First-principles data

Q: What does r2SCAN+rVV10 on r2SCAN geometries give for an extra Cu atom in amorphous SiO2 with one OH group to six Si (charge +1, mean over cells) (remark: not checked against measurements; the glass is a bond-switching model)?
A: The energy barrier to migrate 10 Å from the most stable site is 0.96 eV.

Q: What does ωB97M-V//ωB97X-D3(BJ) give for the gas-phase dissociation ZnEt(iPr)⁺ → ZnEt + iPr⁺ (remark: not checked against measurements)?
A: The 0 K dissociation energy is 1.97 eV.

Q: What does rev-vdW-DF2 give for the band of the umbrella of CH3 bonded to N (2 modes per cell) at the reacting site after the step SiMe3(NMe2) → SiMe3* + NMe2* on clean (0001) face of α-phase Al$_2$O$_3$ (slab model with a cell area of 1.4 nm²) (remark: not checked against measurements; the product may have lower forms)?
A: The IR intensity per cell with the field normal to the surface is 0.4 km/mol.

Q: What does rev-vdW-DF2 give for the reaction cyclo[CH(SiI2)CHCHCHCH]* → cyclo[CH(SiI)CHCHCHCH]* + I* on Si-terminated TiSi(210) (axes b < c < a) (remark: this method missed its lab check)?
A: The transition-state energy relative to the adsorbed reactant is 0.01 eV.

Task: estimate the optB88-vdW//rev-vdW-DF2 result for the reaction AlH(CH3)Cl* → AlH(CH3)* + Cl* on Al/Sc-terminated Al3Sc(111) (remark: the same calculation in rev-vdW-DF2 missed its lab check).
Answer: transition-state energy relative to the adsorbed reactant 0.04 eV and transition-state level on the energy profile, with the gas-phase reactant as zero -1.68 eV

Q: What does r2SCAN+rVV10//rev-vdW-DF2 give for Cl adatom on the Mo(110) surface with an initial Cl areal density of 5.3 nm⁻² (periodic surface cell of 1.12 square nanometres) (remark: the same calculation in rev-vdW-DF2 missed its lab check on clean surfaces; the layer rearranges into a higher form than its reference, and a lower one may exist)?
A: The adsorbate binding energy (negative = attractive) is -3.99 eV and the change in adsorption energy relative to the clean surface (positive = weaker binding) is 0.58 eV.

Task: estimate the transition-state theory on r2SCAN+rVV10 result for the reaction Ru(tmm)(CO)3 → C7H5O3Ru* + H* (by C-H scission; Ru(tmm)(CO)3 = tricarbonyl(trimethylenemethane)ruthenium) at a full inhibitor layer of methanethiol (bound by MeSH → CH3S* + ½ H2; 6.3 per nm²) on clean (0001) surface of ruthenium (surface cell area 1.57 nm², p = 10 Pa) (remark: not checked against measurements; an unconfirmed saddle; assumes that the H is carried off; the inhibitors move aside, over an unknown barrier; with estimated vibrations).
Answer: log10 of the site-normalized net reaction rate in s⁻¹ at 150 °C, with competing channels neglected -20.2, log10 of the site-normalized net reaction rate in s⁻¹ at 250 °C, with competing channels neglected -16.6 and log10 of the site-normalized net reaction rate in s⁻¹ at 350 °C, with competing channels neglected -14.1

Task: estimate the ωB97M-V/SMD//B3LYP-D4 result for the intermediate in the aqueous cleavage of the Si-N bond of Si(OH)3-N(SiH3)2 (a cluster model of silicon nitride) by water (helped by H2PO4⁻) (3 further explicit waters, etchant at 1 mol/L, associative path; at this point: adduct).
Answer: Si-N Wiberg bond order (bond to the leaving group) 0.39, intrinsic atomic orbital partial charge on the central silicon atom 1.85 e and IAO-derived partial atomic charge on the N being displaced -1.10 e